Simulation summary

[B2GP-PLYP-D3(BJ)//ωB97X-D3(BJ)] the gas-phase ion-pair formation e⁻ + Mg(NHMe)(NEtMe) → Mg(NEtMe)⁻ + NHMe⁺ (rearranged) + e⁻ (remark: not checked against measurements): thermochemical threshold energy at 0 K = 8.08 eV
[r2SCAN meta-GGA] monoclinic ZrO2 in #14, Si_Zr–Ta_Zr center, charge -1, atom: Si with 3 O at 1.74 to 1.79 Å, part of the defect: Bader charge of Si (ground state) = 1.94 e